Simulation summary

AlBi2Br5S2 (P-1) / r²SCAN+D4 / mean atomic volume 32.5 Å^3/atom